Calculated properties

Sr2Pt3Ag4 (Fmmm)
functional: HSE06 hybrid DFT
formation energy: -0.47 eV per atom

Y2Hf2Ir3 (R-3m)
functional: HSE06 hybrid DFT
remark: doubtful: it includes the strain energy of another functional's geometry
formation energy: -1.08 eV per atom

BiAlO₃ (Pcca)
functional: DFT (PBEsol)
formation energy: -2.18 eV per atom

Hf₃Al (Pm3̄n)
functional: r2SCAN meta-GGA
formation energy: -0.16 eV per atom

V2CrP6 (P6/mmm)
functional: TM
formation energy: 0.20 eV per atom

PdCuAu₆ (I4/mmm)
functional: PET-OMat-S (machine-learned potential)
formation energy: -0.06 eV per atom

K₂O (Pnma)
functional: r2SCAN meta-GGA
formation energy: -1.16 eV per atom
measured: K2O (cubic, Fm-3m): formation enthalpy -363 kJ/mol

Ge₂HfCl₇F (Cm)
functional: r2SCAN meta-GGA
remark: doubtful: it includes the strain energy of another functional's geometry
formation energy: -1.61 eV per atom